First-principles data

1. (2×1)-reconstructed Ge(100) carrying one H on every dimer atom, removal of one surface atom as GeH(g), 1.28 nm² cell: r2SCAN+rVV10 (remark: not checked against measurements; an upper bound) removal energy (at the easiest site found, with any ligands taken from the surface) 5.78 eV
2. initially bare tetragonal SrTiO3(001), TiO2-ended, after adsorbing 2.5 HF per nm², removal of one surface atom as SrF2(g), 1.21 nm² cell: r2SCAN+rVV10 (remark: not checked against measurements; a rebuilt layer, which a real surface needn't reach; an upper bound) removal energy (at the easiest site found, with any ligands taken from the surface) 5.18 eV
3. 4H-SiC(11-20) dosed from the pristine state to 11.2 adsorbed HF per nm², removal of one surface atom as SiF3(g), 1.07 nm² cell: r2SCAN+rVV10 (remark: not checked against measurements; a rebuilt layer, which a real surface needn't reach; an upper bound) removal energy (at the easiest site found, with any ligands taken from the surface) 4.20 eV
4. Cu2O(111) (initially clean) + 7.3 HBr(ads) per nm², removal of one surface atom as CuBr(g), 1.24 nm² cell: rev-vdW-DF2//r2SCAN+rVV10 (remark: not checked against measurements; a rebuilt layer, which a real surface needn't reach; an upper bound) removal energy (at the easiest site found, with any ligands taken from the surface) 1.91 eV
5. O-adsorbed ZrN(100) (θ = 4.8 O/nm², initially adsorbate-free surface), removal of one surface atom as Zr(g), 0.84 nm² cell: r2SCAN+rVV10 (remark: not checked against measurements; a rebuilt layer, which a real surface needn't reach; an upper bound) removal energy (at the easiest site found, with any ligands taken from the surface) 10.31 eV
6. GaN(0001) at θ(F) = 0.75 ML with respect to top-layer Ga, with 1.9 × 10¹⁴ HF cm⁻² adsorbed, removal of one surface atom as GaF3(g), 1.05 nm² cell: RPBE//r2SCAN+rVV10 (remark: not checked against measurements; a rebuilt layer, which a real surface needn't reach; an upper bound; the polar slab has an unscreened field) removal energy (at the easiest site found, with any ligands taken from the surface) 2.96 eV
7. GaAs(110) (initially clean) + 8.9 HCl(ads) per nm², removal of one surface atom as AsCl3(g), 1.35 nm² cell: rev-vdW-DF2//r2SCAN+rVV10 (remark: not checked against measurements; a rebuilt layer, which a real surface needn't reach; an upper bound) removal energy (at the easiest site found, with any ligands taken from the surface) 4.36 eV
8. F/Ir(100) with 0.9 F atoms nm⁻² adsorbed on the originally clean surface, removal of one surface atom as Ir(g), 1.18 nm² cell: RPBE//r2SCAN+rVV10 (remark: not checked against measurements; an upper bound) removal energy (at the easiest site found, with any ligands taken from the surface) 6.82 eV
9. diamond(100)-(2×1), with one H on each dimer atom, after adsorbing 7.9 O per nm², removal of one surface atom as CO(g), 1.01 nm² cell: HSE06//r2SCAN+rVV10 (remark: not checked against measurements; an upper bound) removal energy (at the easiest site found, with any ligands taken from the surface) 4.46 eV
10. initially clean anatase TiO2(001) after adsorption of 5.5 HCl/nm², removal of one surface atom as TiCl4(g), 1.28 nm² cell: HSE06//r2SCAN+rVV10 (remark: not checked against measurements; a rebuilt layer, which a real surface needn't reach; an upper bound; the starting surface has a lower form) removal energy (at the easiest site found, with any ligands taken from the surface) 2.26 eV
11. initially clean Si(100)-p(2×2) with buckled dimers after adsorption of 3.4 I atoms per nm², removal of one surface atom as SiI2(g), 1.18 nm² cell: HSE06//r2SCAN+rVV10 (remark: not checked against measurements; an upper bound) removal energy (at the easiest site found, with any ligands taken from the surface) 5.33 eV
12. initially bare (110)-oriented rutile GeO2 after a surface uptake of 2.8 × 10¹⁴ HBr/cm², removal of one surface atom as H2O(g), 1.07 nm² cell: rev-vdW-DF2//r2SCAN+rVV10 (remark: not checked against measurements; an upper bound; sensitive to the slab's thickness) removal energy (at the easiest site found, with any ligands taken from the surface) 2.96 eV
13. W(110) with 7.1 × 10¹⁴ F atoms/cm² adsorbed onto its 0.5 ML (2×1) phase of threefold-hollow O, removal of one surface atom as WOF4(g), 1.13 nm² cell: rev-vdW-DF2//r2SCAN+rVV10 (remark: not checked against measurements; a rebuilt layer, which a real surface needn't reach; an upper bound) removal energy (at the easiest site found, with any ligands taken from the surface) 4.31 eV
14. hydroxylated monoclinic ZrO2(001), with 7.5 bridging OH per nm², after adsorbing 1.9 HF per nm², removal of one surface atom as H2O(g), 1.07 nm² cell: HSE06//r2SCAN+rVV10 (remark: not checked against measurements; an upper bound) removal energy (at the easiest site found, with any ligands taken from the surface) 0.99 eV
15. F/Cu(100) with 23.7 F atoms nm⁻² adsorbed on the originally clean surface, removal of one surface atom as Cu(g), 1.01 nm² cell: RPBE//r2SCAN+rVV10 (remark: not checked against measurements; a rebuilt layer, which a real surface needn't reach; an upper bound) removal energy (at the easiest site found, with any ligands taken from the surface) 3.01 eV
16. initially bare CoSi2(111), ending in a Si-Co-Si trilayer, after adsorbing 12.8 Br per nm², removal of one surface atom as CoBr3(g), 1.10 nm² cell: RPBE//r2SCAN+rVV10 (remark: not checked against measurements; a rebuilt layer, which a real surface needn't reach; an upper bound) removal energy (at the easiest site found, with any ligands taken from the surface) 2.46 eV
17. O-adsorbed InP(110) (θ = 16.3 O/nm², initially adsorbate-free surface), removal of one surface atom as PO(g), 1.47 nm² cell: rev-vdW-DF2//r2SCAN+rVV10 (remark: not checked against measurements; a rebuilt layer, which a real surface needn't reach; an upper bound) removal energy (at the easiest site found, with any ligands taken from the surface) 5.11 eV